Compound & Space group & Method & S 3p orbital occupancy per atom & Centre of gravity of the occupied S 3p states with respect to the Fermi energy [eV] \\
\hline
indium chromium zirconium sulfide InCrZrS₃ & Cmcm & r2SCAN meta-GGA & 4.6 & -4.34 \\